First-principles data

PBE gives the point defect Al_Si in willemite-II silicon nitride (1 in 24) (remark: doubtful: it includes the strain energy of another functional's geometry) a ΔE_sub of 0.8 eV.
PBEsol gives Ga substituting for C (site 2 of 2) in GeC3O8 (C2) (1 in 6) a ΔE_sub of -1.5 eV.
SevenNet-0 (machine-learned potential) gives the point defect N_O in cubic silver(I) oxide (Pn-3m, no. 224) (1 in 8) a ΔE_sub of 2.8 eV.
PBEsol gives Si substituting for Ga in CuAu-ordered Ga2AsSb (P-4m2) (1 in 16) (remark: doubtful) a ΔE_sub of 1.1 eV.
PBEsol gives the point defect Hf_As (next to 3 Se and 3 Te) in As3SbSe3Te3 (P1, no. 1) (1 in 9) (remark: doubtful) a ΔE_sub of -2.4 eV.
PET-OMat-S+D3(BJ) (machine-learned potential) predicts that the point defect Ge_Sb in Ga2AlAs2Sb (Cm, no. 8) (1 in 6) has a ΔE_sub of 0.4 eV.
PBE predicts that the point defect O_P (next to 1 Si and 3 Zn) in zinc silicon phosphide (R3m, no. 160) (1 in 14) (remark: doubtful: it includes the strain energy of another functional's geometry) has a ΔE_sub of -2.6 eV.
PBE predicts that La substituting for Zr in HfZr2TiO8 (P-42m) (1 in 4) (remark: doubtful: it includes the strain energy of another functional's geometry) has a ΔE_sub of 2.4 eV.
PBE predicts that the point defect Pb_Al in MoSi2-type Cr2Al (1 in 9) has a ΔE_sub of 2.5 eV.
PBEsol gives the point defect Nb_Ti in ordered Zr0.5Ti0.5O2 (C2/m, no. 12) (1 in 6) a ΔE_sub of 1.5 eV.
LDA predicts that Bi substituting for Hf in monoclinic HfO2 (P21/c) (1 in 8) (remark: doubtful: it includes the strain energy of another functional's geometry) has a ΔE_sub of 9.3 eV.
MACE-MPA-0 (machine-learned potential) predicts that the point defect Cd_Tl in L12 LaTl3 (1 in 24) has a ΔE_sub of 0.2 eV.